Computed values

When a regular Ge-Ge bond with added H and F near the interface of GeO2 on Ge(001) (z = 1.1 Å into Ge, with z = 0 at interface 1) is calculated with HISS (remark: one site in one model; not checked against measurements), the passivation reaction energy (negative if exothermic) exchanging atoms with H2 molecules and F2 molecules (Fermi level at mid-gap of Ge) is -3.02 eV and the passivation reaction energy (negative if exothermic) from HF (Fermi level at mid-gap of Ge) is 0.03 eV.